First-principles data

With r2SCAN meta-GGA, we obtain for Nb10Ge7 [P-31m] a magnetization M of 0.00 μB per atom.
With r²SCAN+U, we obtain for CrMoO3 [R-3] a magnetization M of 0.00 μB per atom.
With r²SCAN+rVV10, we obtain for HgZn2O3 [Cc, monoclinic] a magnetization M of 0.00 μB per atom.
With r2SCAN meta-GGA, we obtain for YHfGe2N5 [C2/m, monoclinic] a magnetization M of 0.00 μB per atom.
Calculations on Ag3As2 [C2/m, monoclinic] with r²SCAN+rVV10 yield a magnetization M of 0.00 μB per atom.
With HSE06 hybrid DFT, we obtain for Ac4Ni3Pt2Hf5Ge4As2F10 [R3m, rhombohedral] a magnetization M of 0.00 μB per atom.
With r2SCAN meta-GGA, we obtain for Cr2Ga3Si [Cmmm, orthorhombic] a magnetization M of 0.00 μB per atom.
With r²SCAN+rVV10, we obtain for Ru2InSb5 [P4/mmm, tetragonal] (remark: the magnetic order is undecided) a magnetization M of 0.00 μB per atom.
Calculations on InAl(OH)2F4 [Imma, orthorhombic] with HSE06 hybrid DFT yield a magnetization M of 0.00 μB per atom.
With r2SCAN meta-GGA, we obtain for BaPdSc2O6 [P312, trigonal] a magnetization M of 0.00 μB per atom.
With r²SCAN+U+rVV10, we obtain for BiNi2AlO6 [Pbcm, orthorhombic] a magnetization M of 0.00 μB per atom.
Calculations on Ga5Ge2Bi [P21/c, monoclinic] with r2SCAN meta-GGA yield a magnetization M of 0.00 μB per atom.
Calculations on Hf2Mo2N [P4/mmm, tetragonal] with r2SCAN meta-GGA (remark: the magnetic order is undecided) yield a magnetization M of 0.03 μB per atom.
With r2SCAN meta-GGA, we obtain for La2ScGa [I4/mmm, tetragonal] a magnetization M of 0.21 μB per atom.
Calculations on MnFe2Pd [P4/mmm, tetragonal] with r2SCAN meta-GGA yield a magnetization M of 1.86 μB per atom.
Calculations on Sr5Mn2O9 [C2/m, monoclinic] with r²SCAN+U yield a magnetization M of 0.00 μB per atom.